Compound & Symmetry & Functional & Result \\
\hline
Cr$_4$GaAl & P4/mmm, tetragonal & r²SCAN with spin–orbit coupling & magnetic anisotropy constant 0.055 MJ/m³; magnetic anisotropy energy 0.0069 meV per magnetic atom \\
Hf$_5$Mn$_4$Ir & P4/mmm, tetragonal & r²SCAN with spin–orbit coupling & magnetic anisotropy constant -0.043 MJ/m³; magnetic anisotropy energy -0.022 meV per magnetic atom \\
MnNi$_{14}$Al & P4/mmm, tetragonal & r²SCAN with spin–orbit coupling & magnetic anisotropy constant -0.25 MJ/m³; magnetic anisotropy energy -0.018 meV per magnetic atom \\
FeCoSi$_2$ & Cm, monoclinic & r²SCAN with spin–orbit coupling & magnetic anisotropy constant 0.0028 MJ/m³; magnetic anisotropy energy 0.0004 meV per magnetic atom \\
FeNi$_2$Zn & I4/mmm, tetragonal & r²SCAN with spin–orbit coupling & magnetic anisotropy constant -1.05 MJ/m³; magnetic anisotropy energy -0.10 meV per magnetic atom \\
TiVSb & Pmmn & r²SCAN with spin–orbit coupling & magnetic anisotropy constant 0.26 MJ/m³; magnetic anisotropy energy 0.088 meV per magnetic atom \\
Ti6Nb2Mo & P-3m1 & r²SCAN with spin–orbit coupling & magnetic anisotropy constant 0.25 MJ/m³; magnetic anisotropy energy 0.061 meV per magnetic atom; magnetic anisotropy field 1.7 T; magnetic hardness parameter 1.52; bound on the energy product 27 kJ/m³ \\
Pd$_2$VAl & P4/mmm, tetragonal & r²SCAN with spin–orbit coupling & magnetic anisotropy constant 0.14 MJ/m³; magnetic anisotropy energy 0.052 meV per magnetic atom \\